Slack's formula on r2SCAN+U's elastic constants run on K4Cu3O2(BO3) (space group P21/m) finished: κL (Slack, 300 K) = 0.2 W/(m·K)
Slack's formula on r2SCAN+U's elastic constants run on CuAu2O4 (space group I41/a) finished: κL (Slack, 300 K) = 0.8 W/(m·K)
Slack's formula on r2SCAN's elastic constants run on GaAl4N5 (space group R3m) finished: κL (Slack, 300 K) = 34.8 W/(m·K)
Slack's formula on r2SCAN's elastic constants run on ScOF (space group P21/m) finished: κL (Slack, 300 K) = 12.9 W/(m·K)